Task: estimate the r²SCAN result for Y<sub>2</sub>Rh<sub>3</sub>Ge<sub>5</sub> (101) (Ibam, #72) (Rh-terminated, with Ge beneath).
Answer: outer atoms move out from slab middle (Rh) -0.40 Å

Q: What does r²SCAN give for BaHgSn (0001) (P6<sub>3</sub>/mmc, #194) (terminated by a half layer of Ba, with HgSn beneath)?
A: The outer atoms move out from slab middle (Ba) is -0.45 Å.

Task: estimate the r²SCAN result for CaNb<sub>2</sub>O<sub>4</sub> (110) (Pbcm, #57) (terminated by 2 Nb, with 4 O and Ca beneath).
Answer: outer atoms move out from slab middle (Nb) -0.01 Å

Task: estimate the r²SCAN result for UOSe (001) (P4/nmm, #129) (Se-terminated, with U beneath).
Answer: outer atoms move out from slab middle (Se) 0.08 Å

Task: estimate the r2SCAN+rVV10 result for Ba<sub>6</sub>Te<sub>2</sub>Se<sub>3</sub>S (11-2) (C2/m, #12) (Ba<sub>6</sub>Te<sub>2</sub>Se<sub>3</sub>S-terminated, with Ba<sub>6</sub>Te<sub>2</sub>Se<sub>3</sub>S beneath).
Answer: outer atoms move out from slab middle (Te) 0.17 Å and outer atoms move out from slab middle (S) -0.25 Å

Task: estimate the r²SCAN result for ScAlCO (11-20) (P6<sub>3</sub>mc, #186) (ScAlCO-terminated, with ScAlCO beneath).
Answer: outer atoms move out from slab middle (Sc) -0.11 Å, outer atoms move out from slab middle (C) -0.08 Å, outer atoms move out from slab middle (Al) -0.25 Å and outer atoms move out from slab middle (O) -0.03 Å

Q: What does r²SCAN give for the (100) surface of LaCuW2O8 (P-1) (ending in O over O and LaO)?
A: The outer atoms move out from slab middle (O) is -0.02 Å.

Task: estimate the r²SCAN result for LaZn<sub>2</sub> (110) (Imma, #74) (Zn-terminated, with La beneath).
Answer: outer atoms move out from slab middle (Zn) -0.31 Å

Q: What does r²SCAN give for NiRu<sub>2</sub>Ga<sub>3</sub> (010) (Cmmm, #65) (Ga-terminated, with Ru beneath)?
A: The outer atoms move out from slab middle (Ga) is 0.10 Å.

Q: What does r²SCAN give for the (10-11) surface of SrIn3 (P63/mmc) (ending in 2 In over Sr)?
A: The outer atoms move out from slab middle (In) is -0.25 Å.

Task: estimate the r²SCAN result for Ba<sub>3</sub>Ge<sub>5</sub> (110) (Cmcm, #63) (Ge-terminated, with Ba beneath).
Answer: outer atoms move out from slab middle (Ge) -0.12 Å

Q: What does r2SCAN+U give for Mg<sub>3</sub>VO<sub>4</sub> (10-1) (P2/c, #13) (Mg<sub>3</sub>VO<sub>4</sub>-terminated, with Mg<sub>3</sub>VO<sub>4</sub> beneath)?
A: The outer atoms move out from slab middle (O) is 0.01 Å, the outer atoms move out from slab middle (Mg) is -0.04 Å and the outer atoms move out from slab middle (V) is -0.02 Å.

Q: What does r²SCAN give for Sr<sub>2</sub>Ag<sub>2</sub>NiO<sub>2</sub>Se<sub>2</sub> (001) (I4/mmm, #139) (terminated by a half layer of Ag, with Se beneath)?
A: The outer atoms move out from slab middle (Ag) is -0.72 Å.

Task: estimate the r²SCAN result for the (110) surface of Zr8ON2 (C2/m) (ending in half a plane of O over Zr).
Answer: outer atoms move out from slab middle (O) -0.20 Å

Task: estimate the r²SCAN result for Ti<sub>3</sub>TaAl<sub>2</sub> (10-10) (P-3m1, #164) (TiAl-terminated, with TiTa beneath).
Answer: outer atoms move out from slab middle (Ti) 0.00 Å and outer atoms move out from slab middle (Al) -0.05 Å

Q: What does r2SCAN+U give for perovskite Mn<sub>2</sub>CrSbO<sub>6</sub> (101) (O-terminated, with O and O beneath)?
A: The outer atoms move out from slab middle (O) is -0.24 Å.

Task: estimate the r²SCAN result for Hf<sub>2</sub>CuSb<sub>3</sub> (001) (P-4m2, #115) (Sb-terminated, with Hf beneath).
Answer: outer atoms move out from slab middle (Sb) -0.08 Å

Q: What does r²SCAN give for CaAg<sub>4</sub> (101) (I4/m, #87) (terminated by a half layer of Ca, with Ag beneath)?
A: The outer atoms move out from slab middle (Ca) is -0.05 Å.

Q: What does r2SCAN+rVV10 give for the (001) surface of příbramite (CuSbSe2) (Pnma) (ending in Sb over Se)?
A: The outer atoms move out from slab middle (Sb) is -0.14 Å.

Task: estimate the r²SCAN result for Ca<sub>4</sub>MgS<sub>5</sub> (010) (Immm, #71) (Ca<sub>4</sub>MgS<sub>5</sub>-terminated, with Ca<sub>4</sub>MgS<sub>5</sub> beneath).
Answer: outer atoms move out from slab middle (Ca) -0.04 Å and outer atoms move out from slab middle (Mg) -0.32 Å

Q: What does r²SCAN give for Ni<sub>2</sub>Pt<sub>3</sub>Zn (001) (P4/mmm, #123) (terminated by a half layer of Zn, with Pt beneath)?
A: The outer atoms move out from slab middle (Zn) is -0.25 Å.

Q: What does r2SCAN+U give for Mn<sub>3</sub>WO<sub>6</sub> (11-20) (R-3, #148) (terminated by a half layer of Mn, with 2 O beneath)?
A: The outer atoms move out from slab middle (Mn) is -0.52 Å.

Task: estimate the r2SCAN+rVV10 result for La<sub>2</sub>Al<sub>2</sub>I (10-10) (P6<sub>3</sub>/mmc, #194) (terminated by a half layer of La, with Al<sub>2</sub>I beneath).
Answer: outer atoms move out from slab middle (La) -0.17 Å

Task: estimate the r2SCAN+U result for NbVO<sub>4</sub> (010) (C2/m, #12) (terminated by a half layer of NbVO<sub>4</sub>, with NbVO<sub>4</sub> beneath).
Answer: outer atoms move out from slab middle (V) 0.02 Å and outer atoms move out from slab middle (Nb) -0.08 Å

Q: What does r²SCAN give for Sc<sub>6</sub>Se<sub>2</sub>S (010) (P2<sub>1</sub>/c, #14) (Sc-terminated, with Sc and Se beneath)?
A: The outer atoms move out from slab middle (Sc) is -0.25 Å.

Q: What does r²SCAN give for NaAuS<sub>4</sub>O<sub>14</sub> (001) (P2<sub>1</sub>/c, #14) (O-terminated, with O, S, O, O and O beneath)?
A: The outer atoms move out from slab middle (O) is 0.05 Å.

Task: estimate the r2SCAN+rVV10 result for the (10-11) surface of CaIn2As2 (R-3m) (ending in In over As).
Answer: outer atoms move out from slab middle (In) -0.36 Å

Task: estimate the r²SCAN result for B2 VRu (100) (Pm-3m, #221) (terminated by a half layer of Ru, with V beneath).
Answer: outer atoms move out from slab middle (Ru) -0.30 Å

Q: What does r²SCAN give for B32 NaIn (100) (terminated by a half layer of NaIn, with NaIn beneath)?
A: The outer atoms move out from slab middle (Na) is 0.27 Å and the outer atoms move out from slab middle (In) is -0.20 Å.

Task: estimate the r²SCAN result for spinel ZnGa<sub>2</sub>O<sub>4</sub> (100) (terminated by a half layer of Zn, with 2 O beneath).
Answer: outer atoms move out from slab middle (Zn) -0.62 Å

Q: What does r²SCAN give for the (001) surface of Ta5GeB2 (I4/mcm) (ending in half a plane of Ge over 2 Ta)?
A: The outer atoms move out from slab middle (Ge) is -0.06 Å.

Q: What does r²SCAN give for Hf<sub>3</sub>IrCu<sub>2</sub>Al<sub>3</sub> (10-10) (P-62m, #189) (Hf-terminated, with Cu beneath)?
A: The outer atoms move out from slab middle (Hf) is -0.20 Å.